DFT results

Formula, Space group, Case, Functional, Average DOS within approximately ±0.4 eV of the Fermi level [states/eV per atom]
theta-Al2Cu, -, "Li_Cu, on 1 of 8 sublattice sites", DFT (PBE), 0.335
TiWAl6, P4/mmm, "Nb substituting for Ti, 1 in 4", DFT (PBE), 0.344